α-cristobalite SiO2(101) with 4.9 single silanols per nm², band of the Hf-O stretch of OH bonded to Hf (the 3rd highest in wavenumber of 3 such; 2 modes per cell) at the reacting site after the step O-HfCl(OH)2* + H2O → O-Hf(OH)3* + HCl (earlier: HfCl4 binds at O-H and loses Cl as HCl, then H2O replaces the grafted group's Cl with OH, releasing HCl (twice)), 1.6 nm² cell
functional: r2SCAN+rVV10
remark: such values missed their lab check in r2SCAN+rVV10; the product may have lower forms; less sure, as it couples to atoms that were held
intensity-weighted average harmonic wavenumber: 552 cm-1